compound, functional, remark, result
CaI₂(0001) (P3̄m1)/NiPS₃(001) (C2/m), r2SCAN+rVV10, -, W_sep 0.195 J/m2; closest atomic contact across the interface 3.71 angstrom; interface dipole potential step ΔV -0.0273 eV
F-43m GaP(100) on P42/nmc ZrO2(100), r2SCAN+rVV10, -, W_sep 1.44 J/m2; closest atomic contact across the interface 1.89 angstrom; interface dipole potential step ΔV 1.49 eV
TlF₃(010) (Pnma)/MoTe₂(0001) (P6₃/mmc), r2SCAN+rVV10, -, W_sep 0.565 J/m2; closest atomic contact across the interface 2.98 angstrom; interface dipole potential step ΔV 2.75 eV
FeAs₂(010) (Pnnm)/Ca₂GeO₄(010) (Pnma), r2SCAN+rVV10, -, W_sep 0.822 J/m2; closest atomic contact across the interface 2.21 angstrom; interface dipole potential step ΔV 1.21 eV
Ti₂AlC(0001) (P6₃/mmc)/In₂Ge₂O₇(110) (C2/m), r2SCAN+rVV10, this method failed a lab check: work of separation, W_sep 4.26 J/m2
W(110) bonded to Ti-terminated 312 MAX-structured Ti₃SiC₂(0001), r2SCAN+rVV10, -, W_sep 5.16 J/m2; work of adhesion W_ad (at most 2γ_metal) 5.16 J/m2; contact angle (CA) 71.5 °; interfacial distance 2.45 angstrom
BiOCl(001) (P4/nmm)/CuBSe₂(101) (I4̄2d), r2SCAN+rVV10, -, W_sep 0.255 J/m2; closest atomic contact across the interface 2.44 angstrom; interface dipole potential step ΔV -0.511 eV
KCl(100) (Fm3̄m)/Te(101̄0) (P3₁21), r2SCAN+rVV10, -, W_sep 0.204 J/m2; closest atomic contact across the interface 3.35 angstrom; interface dipole potential step ΔV -0.396 eV
"Ir(111) (Fm3̄m)/InN(0001)B (P6₃mc), fit 2", r2SCAN+rVV10, this method failed a lab check: work of separation, W_sep 2.89 J/m2
"PtCoO₂(0001) (R3̄m)/CuAl₂(211) (I4/mcm), fit 3", r2SCAN+rVV10, -, W_sep 5.91 J/m2; closest atomic contact across the interface 2.37 angstrom; contact potential difference Φ(PtCoO₂) − Φ(CuAl₂) 1.15 eV
BaTiO₃(010) (Amm2)/SiGe(110) (F4̄3m), r2SCAN+rVV10, -, W_sep 1.78 J/m2; closest atomic contact across the interface 1.70 angstrom; interface dipole potential step ΔV -1.39 eV
PbClF(001) (P4/nmm)/CdS(101̄0) (P6₃mc), r2SCAN+rVV10, -, W_sep 0.340 J/m2; closest atomic contact across the interface 3.01 angstrom; interface dipole potential step ΔV 0.189 eV
CaTe(100) (Fm3̄m)/KInTe₂(211) (I4/mcm), r2SCAN+rVV10, -, W_sep 0.343 J/m2; closest atomic contact across the interface 2.97 angstrom; interface dipole potential step ΔV -0.0833 eV
RbO(011) (Immm)/CsO(011) (Immm), r2SCAN+rVV10, -, W_sep 0.166 J/m2; closest atomic contact across the interface 3.43 angstrom; interface dipole potential step ΔV 0.0192 eV
Mg(0001) (P6₃/mmc)/MnPt(101) (P4/mmm), r2SCAN+rVV10, -, W_sep 2.45 J/m2; closest atomic contact across the interface 2.57 angstrom; contact potential difference Φ(Mg) − Φ(MnPt) -1.12 eV
Cu₃NbSe₄(110) (P4̄3m)/CdZnTe₂(100) (P4̄m2) [zincblende (110)], r2SCAN+rVV10, -, W_sep 0.515 J/m2; closest atomic contact across the interface 2.47 angstrom; interface dipole potential step ΔV 0.692 eV
Pm-3m RuAl(110) on Pm-3m NbIr3(100), r2SCAN+rVV10, -, W_sep 5.30 J/m2; closest atomic contact across the interface 2.48 angstrom; contact potential difference Φ(RuAl) − Φ(NbIr₃) -0.250 eV
F-43m BeSe(110) on F-43m ZnS(110), r2SCAN+rVV10, -, W_sep 1.44 J/m2; closest atomic contact across the interface 2.09 angstrom; interface dipole potential step ΔV 0.182 eV
Amm2 BaTiO3(010) on Pnma YScO3(001), r2SCAN+rVV10, -, W_sep 2.72 J/m2; closest atomic contact across the interface 2.05 angstrom; interface dipole potential step ΔV -0.232 eV
MoO₂(101̄) (P2₁/c)/Hf₃AlN(001) (Cmcm), r2SCAN+rVV10, -, W_sep 3.17 J/m2; closest atomic contact across the interface 1.92 angstrom; contact potential difference Φ(MoO₂) − Φ(Hf₃AlN) 1.13 eV
GaP(110) (F4̄3m)/Gd₂O₃(110) (Ia3̄), r2SCAN+rVV10, -, W_sep 1.57 J/m2; closest atomic contact across the interface 1.90 angstrom; interface dipole potential step ΔV 2.94 eV
CuI(100) (F4̄3m)/AuI(001) (P4₂/ncm), r2SCAN+rVV10, -, W_sep 0.270 J/m2; closest atomic contact across the interface 2.73 angstrom; interface dipole potential step ΔV 1.49 eV
CdS(101̄0) (P6₃mc)/KNdTe₂(0001) (R3̄m), r2SCAN+rVV10, -, W_sep 0.253 J/m2; closest atomic contact across the interface 3.14 angstrom; interface dipole potential step ΔV 1.91 eV
La₃TaO₇(001) (Cmcm)/SrTiO₃(110) (Pm3̄m), r2SCAN+rVV10, -, W_sep 1.43 J/m2; closest atomic contact across the interface 2.03 angstrom; interface dipole potential step ΔV -0.957 eV